{"formula": "Ru", "sg": "Fm3̄m", "case": "equitriaxial tensile stress state", "xc": "DFT (r2SCAN)", "remark": "run without spin, though a magnetic state lies lower at the highest stress; past the first instability in r2SCAN", "separation r(Ru–Ru) of the neighboring atoms pulled apart most on loading to 16% mean linear strain [angstrom]": 3.104, "separation r(Ru–Ru) of the neighboring atoms pulled apart most on loading to 18% mean linear strain [angstrom]": 3.158}